According to PBEsol, BiSbV2O8 (space group P2) has a wavenumber of the lowest-lying optical phonon at the Brillouin zone centre (negative if imaginary) of 31.97 cm-1, an average high-frequency dielectric constant of 4.823 and a directionally averaged long-wavelength refractive index of 2.196.

At the r²SCAN+D3(BJ)-ATM level, FrCs3Br4 (space group Cmmm) (-2.25% (010) biaxial strain) shows an average volume per atom of 46.8 Å³ per atom.

According to HSE06, Sr2P2O2S3 (space group C2/m) has a ρ of 3.452 g/cm3, a nearest-neighbor distance averaged over all atoms of 2.095 Å, an a of 12.88 Å, a b-axis lattice constant of 3.701 Å, a cell parameter along the c axis of 9.350 Å and a conventional unit-cell parameter β of 128.0 °.

According to r²SCANh, Hf2SnSSe5 (space group Cm) (under uniaxial strain of +2% in the [010] direction) has a calculated Eg^dir of 1.205 eV.

At the PET-OMat-S (machine-learned potential) level, Zr3MoN4 (space group Pmm2) shows a wavenumber of the lowest-lying optical phonon at the Brillouin zone centre (negative if imaginary) of 142.6 cm-1.

According to PBEsol, hexagonal zirconium monoxide (under uniaxial strain of +0.8% in the [1-100] direction) has a near-Fermi-level density of states (DOS, window half-width ≈ 0.2 eV) of 0.058 states/eV per atom, a strain-induced change in total energy of 0.776 meV/atom and an axial stress under uniaxial loading (tensile positive) of 2.250 GPa.

At the HSE06 level, Sn2ZrS2Se4 (space group P-3m1) (at the lattice parameters of Sn2TiS2Se4) shows a calculated Eg^dir of 1.434 eV.

According to MACE-MPA-0 (machine-learned potential), Mo2IrRh (space group P4/mmm) has an average volume per atom of 14.9 Å³ per atom.

According to RS-DDH, Li4BaAs2 (space group R-3m) has a calculated Eg^dir of 1.740 eV.

According to rVV10, α-germanium selenide has a wavenumber of the lowest-lying optical phonon at the Brillouin zone centre (negative if imaginary) of 23.24 cm-1.

At the r2SCAN level, GaSn3C3N (space group Pm) (remark: without LO-TO splitting) shows a highest phonon wavenumber at q = 0 (without LO–TO splitting) of 700 cm-1.

According to r2SCAN, Cu2AlBSe4 (space group I-4) (remark: without LO-TO splitting) has a highest phonon wavenumber at q = 0 (without LO–TO splitting) of 539 cm-1.

At the r2SCAN level, CsAg2RhF6 (space group R-3) (under uniaxial strain of +0.8% in the [11-20] direction) shows a cell parameter along the c axis of 14.93 Å, a ρ of 5.316 g/cm3, a nearest-neighbor distance averaged over all atoms of 2.155 Å, a shortest Ag–neighbor distance in the first coordination shell of 2.334 Å, a longest Ag bond length in the first coordination shell of 2.622 Å and a strain averaged over the two transverse directions of -0.365 %.

At the PBEsol level, SrZnAsF (space group P4/nmm) shows a polycrystalline shear modulus in the Voigt-Reuss-Hill approximation of 32.78 GPa, a VRH Young's modulus of 83.14 GPa, a C11 of 134.2 GPa, a C12 of 23.59 GPa and a C13 of 38.21 GPa.

At the HSE06 level, Sc3TiIn4 (space group I4/mmm) shows a near-Fermi-level density of states (DOS, window half-width ≈ 0.2 eV) of 0.286 states/eV per atom, a spin polarisation near the Fermi level of 45.22 % and a largest local spin magnetic moment μ_spin of 1.550 Bohr magnetons.

At the HSE06 level, strontium carbonate (space group C2/m) (at the lattice parameters of BaCO3) shows a nearest-neighbor distance averaged over all atoms of 1.545 Å and a mean radius of the first coordination shell around the strontium site of 2.937 Å.

According to HSEsol, NaGeSb (space group R3m) has a calculated Eg^dir of 0.668 eV.

According to r2SCAN, Ti6Nb2VZn3 (space group Cmmm) (-1.2% (001) biaxial strain) (remark: without LO-TO splitting) has a highest phonon wavenumber at q = 0 (without LO–TO splitting) of 265 cm-1.

At the PBEsol level, M'-YTaO4 (space group P2/c) (-1% biaxial strain in the (010) plane) shows a strain-induced change in total energy of 2.701 meV/atom and an average in-plane stress (σxx + σyy)/2 (tensile > 0) of -3.628 GPa.

According to r2SCAN, Ga3AlN3Sb (space group Cm) (at the lattice parameters of In3AlN3Sb) has a nearest-neighbor distance averaged over all atoms of 2.067 Å and an average Ga-site bond length (3 nearest neighbors) of 2.183 Å.

At the SevenNet-0 (machine-learned potential) level, ordered Al0.5In0.5Pt (space group Cmcm) shows a wavenumber of the lowest-lying optical phonon at the Brillouin zone centre (negative if imaginary) of 46.46 cm-1.

According to PET-MAD-S 1.6 (machine-learned potential), MgScPtZn (space group F-43m) (remark: without LO-TO splitting) has a highest phonon wavenumber at q = 0 (without LO–TO splitting) of 273 cm-1.

At the r2SCAN level, Sc2HfO2 (space group Immm) shows a near-Fermi-level density of states (DOS, window half-width ≈ 0.2 eV) of 0.502 states/eV per atom.

At the HSE06 level, SnSiGe5C (space group Pm) shows a calculated bandgap energy of 0.00 eV.